Calculated properties

β-Si3N4(0001) with 6.0 F and 6.0 NH per nm², C atom (in CH3; bonded to 3 H, and to Si of the surface) of reacted AlMe2(OiPr) (split into C4H10AlFO (with F from the slab, on F) and CH3 (on Si)), coverage 0.67 per nm² by PBEsol ΔSCF on r2SCAN+rVV10 geometries (remark: not checked against measurements; other products may be lower) → C 1s core-level shift with respect to C bound to 3 H and Al in gaseous dimethylaluminum isopropoxide -0.46 eV
C (Fd-3m), Al on C's site next to Al on C's site, charge 0, atom: C with 3 C at 1.51 to 1.52 Å and 1 Al at 1.84 Å, 1.8 Å from the defect by HSE06 ΔSCF on r2SCAN geometries (remark: such values missed their lab check; one k-point can split like atoms by about 0.3 eV) → binding-energy shift of the C 1s photoemission peak from its position in the defect-free material -2.50 eV
monoclinic HfO2(-111) hydroxylated to 2.3 bridged and 2.3 terminal OH groups/nm², C atom (in C5H9O2; bonded to 3 H and C; one of 3 alike) of reacted tBuCOOH (split into C5H9O2 (on Hf) and H (on O)), adsorbate coverage of 0.76 per nm² by PBEsol ΔSCF on r2SCAN+rVV10 geometries (remark: not checked against measurements; other products may be lower) → core-level C 1s binding-energy shift (relative to C bonded to 3 H and C in gaseous tBuCOOH, a mean over 3 such atoms) -0.65 eV
gaseous tert-butanol (tBuOH), C atom (bonded to 3 H and C; one of 3 alike), isolated molecule by all-electron r2SCAN ΔSCF on r2SCAN+rVV10 geometries → C 1s CLS relative to C coordinated to 4 H in an isolated CH4 molecule -0.33 eV
hydroxylated monoclinic ZrO2 (001) facet with 7.5 μ-OH groups per nm², C atom (in C2H3O2; bonded to 2 O and C) of reacted acetic acid (split into C2H3O2 (on Zr) and H (on O)), adsorbate coverage of 0.93 per nm² by HSE06 ΔSCF on r2SCAN+rVV10 geometries (remark: not checked against measurements; other products may be lower; less sure, as electrons probably drifted into a level that the hole pulls down) → C 1s core-level shift (CLS) from the line of C with bonds to 2 O and to C in gas-phase AcOH -1.73 eV
bare β-Ga2O3(010), C atom (bonded to H and 2 O, and to O of the surface) of intact adsorbed HCOOH, coverage 0.73 per nm² by HSE06 ΔSCF on r2SCAN+rVV10 geometries (remark: not checked against measurements; the surface is metastable, as it has a lower form; at best metastable, as a reacted form is lower; a bond of the surface opens) → shift in carbon 1s binding energy from that of carbon bonded to H and 2 O in HCOOH vapour -1.01 eV
fluorinated wurtzite ZnO(10-10) slab, 11.9 F per nm², C atom (in C2H6In; bonded to 3 H and In; C-In 2.13 Å) of reacted InMe3 (split into C2H6In (on F and O) and CH3 (on Zn)), adsorbate coverage of 0.75 per nm² by HSE06 ΔSCF on r2SCAN+rVV10 geometries (remark: not checked against measurements; the surface is metastable, as it has a lower form; other products may be lower) → C 1s core-electron binding energy shift (ΔCEBE) from C attached to 3 H and one In in gaseous Me3In 0.66 eV
bare θ-TaN(0001), ending in Ta, C atom (in C2H3O; bonded to 3 H and C) of reacted acetic acid (split into C2H3O (on Ta), O (on Ta) and H (on Ta)), adsorbate coverage of 1.12 per nm² by PBEsol ΔSCF on r2SCAN+rVV10 geometries (remark: not checked against measurements; the surface is metastable, as it has a lower form; other products may be lower) → C 1s binding energy shift with respect to C bound to 3 H and another C in gaseous AcOH (adsorbate-free surface's work function added) -1.66 eV
F-covered α-cristobalite SiO2(101) (F coverage = 4.9 nm⁻²), C atom (bonded to 3 H and N; C-N 1.45 Å; one of 3 alike) of intact adsorbed Hf(NEtMe)4, adsorbate coverage of 0.61 per nm² by PBEsol ΔSCF on r2SCAN+rVV10 geometries (remark: not checked against measurements) → carbon 1s core-electron binding-energy shift relative to C bonded to 3 H and N in gaseous Hf(NEtMe)4, averaged over 4 such atoms 0.35 eV
bare h-La2O3(0001), C atom (bonded to 3 F and C; one of 2 alike) of intact adsorbed hexafluoroacetylacetone (enol), adsorbate coverage of 0.83 per nm² by r2SCAN ΔSCF on r2SCAN+rVV10 geometries (remark: not checked against measurements; a little less sure, as it converged slowly) → C 1s chemical shift relative to C bonded to 3 F and C in gas-phase Hhfac, mean of 2 such atoms -2.20 eV, final-state (screening) part of the C 1s shift (relative to C bonded to 3 F and C in gaseous Hhfac, a mean over 2 such atoms) -1.16 eV
chlorine-passivated Si0.5Ge0.5(100)-2×1 surface (one Cl on each dimer atom), C atom (in C2H5; bonded to 2 H and C, and to Ge of the surface) of reacted GaEt3 (split into C4H10ClGa (with Cl from the slab, on Cl) and C2H5 (on Ge)), adsorbate coverage of 0.82 per nm² by r2SCAN ΔSCF on r2SCAN+rVV10 geometries (remark: not checked against measurements; one random arrangement of the alloy; other products may be lower) → C 1s core-level shift vs. C bonded to 2 H, C and Ga in gas-phase GaEt3 -0.02 eV, C 1s CLS initial-state part vs C with 2 H, C and Ga neighbours in gaseous TEGa 1.93 eV, final-state (screening) part of the C 1s shift (relative to C bonded to 2 H, C and Ga in gaseous GaEt3) -1.95 eV
amorphous Al2O3 with 7.2 OH per nm², C atom (in C12H33HfN4; bonded to 3 H and N; one of 4 alike) of reacted Hf(NEtMe)4 (turned into C12H33HfN4 (with H from the slab, on O)), coverage 0.45 per nm² by HSE06 ΔSCF on r2SCAN+rVV10 geometries (remark: not checked against measurements; one small patch, and a learned potential made the glass; the surface is metastable, as it has a lower form; other products may be lower) → carbon 1s core-electron binding-energy shift relative to C bonded to 3 H and N in gaseous Hf(NEtMe)4, averaged over 4 such atoms -0.15 eV
bare NiAl(110), C atom (bonded to H and 2 C, and to Ni of the surface; one of 4 alike) of intact adsorbed CpH, coverage 1.08 per nm² by r2SCAN ΔSCF on r2SCAN+rVV10 geometries (remark: not checked against measurements) → core-level C 1s binding-energy shift (relative to C bonded to H and 2 C in gaseous CpH, a mean over 4 such atoms, after adding the adsorbate-free surface's work function) -1.13 eV, initial-state part of the C 1s shift (relative to C bonded to H and 2 C in gaseous CpH, a mean over 4 such atoms, after adding the adsorbate-free surface's work function) 1.99 eV, final-state (screening) part of the C 1s shift (relative to C bonded to H and 2 C in gaseous CpH, a mean over 4 such atoms, after adding the adsorbate-free surface's work function) -3.12 eV
bare Co(0001), C atom (in C5H16NSi2; bonded to 3 H and Si; one of 5 alike) of reacted SiMe3(NHSiMe3) (split into C5H16NSi2 (on Co) and CH3 (on Co)), coverage 0.68 per nm² by RPBE ΔSCF on r2SCAN+rVV10 geometries (remark: not checked against measurements; other products may be lower) → core-level C 1s binding-energy shift (relative to C bonded to 3 H and Si in gaseous SiMe3(NHSiMe3), after adding the adsorbate-free surface's work function) -1.01 eV
bare (100)-oriented silicon surface with asymmetric dimers in a primitive (2×2) pattern, C atom (bonded to 3 C and N; C-C 1.52 to 1.53 Å, C-N 1.55 Å) of intact adsorbed SiH2(NHtBu)2, adsorbate coverage of 0.42 per nm² by r2SCAN ΔSCF on r2SCAN+rVV10 geometries (remark: not checked against measurements; at best metastable, as a reacted form is lower) → core-level C 1s binding-energy shift (relative to C bonded to N and 3 C in gaseous SiH2(NHtBu)2) 0.22 eV, initial-state part of the C 1s shift (relative to C bonded to N and 3 C in gaseous SiH2(NHtBu)2) 1.81 eV, final-state (screening) part of the C 1s shift (relative to C bonded to N and 3 C in gaseous SiH2(NHtBu)2) -1.59 eV
clean NiSi(010) slab (Miller indices referred to the Pnma cell with b shortest), C atom (bonded to 2 H, O and C; one of 4 alike) of intact adsorbed Si(OEt)4, adsorbate coverage of 0.44 per nm² by RPBE ΔSCF on r2SCAN+rVV10 geometries (remark: not checked against measurements; the thin slab distorts; the surface is metastable, as it has a lower form) → core-level C 1s binding-energy shift (relative to C bonded to 2 H, O and C in gaseous Si(OEt)4, after adding the adsorbate-free surface's work function) -0.08 eV